Formula  Symmetry  Method  Remark  Heat of formation [eV per atom]  measured
disodium metasilicate (Na₂SiO₃)  Cmc2₁  r2SCAN  doubtful: it includes the strain energy of another functional's geometry  -2.55  formation enthalpy = -1528 kJ/mol (crystalline state)
BiSbSeTe2  Pm  r2SCAN+D4  doubtful: it includes the strain energy of another functional's geometry  -0.25  -
Cu1 O2 Sn1  P4mm  PBE+D3(BJ)  -  -0.82  -
ordered PtGe₀.₂₅Si₀.₇₅  P2₁/m  TPSS  doubtful: it includes the strain energy of another functional's geometry  -0.59  -